Computed values

| Compound | System | Functional | Remark | Binding energy of occupied level 30, counted from the highest, with levels of like energy grouped [eV] | Binding energy of occupied level 31, counted from the highest, with levels of like energy grouped [eV] | Binding energy of occupied level 32, counted from the highest, with levels of like energy grouped [eV] |
|---|---|---|---|---|---|---|
| gaseous Si(OMe)3(Me-amd) | name: (N,N'-dimethylacetamidinato)trimethoxysilane | G0W0@ωB97X-D3(BJ)//ωB97X-D3(BJ) | not checked against measurements | 29.1 | 30.5 | 31.4 |